Simulation summary

We ran transition-state theory on rev-vdW-DF2//r²SCAN+rVV10 (no better than guessing on published processes) on the initial uptake of MoCl5 after the inhibitor trimethoxy(propyl)silane (100 Pa; a layer with a one-molecule gap in each cell wherever it stays) on bare Cu(111) versus amorphous SiO2 with 4.1 OH per nm² (precursor at 10 Pa) (remark: this method missed its lab check on sticking probabilities; first steps on ideal surfaces, not a film's selectivity; one patch of a glass that a learned potential made; the slab has a lower form; this approach missed its lab check on selectivity; uptake on Cu(111) may be too high; uptake on SiO2 may be too low) and found that its log10[uptake rate on Cu(111) / uptake rate on SiO2] at 250 °C is 2.0, its log10[uptake rate on Cu(111) / uptake rate on SiO2] at 400 °C is 2.5 and its log10[uptake rate on Cu(111) / uptake rate on SiO2] at 550 °C is 1.9.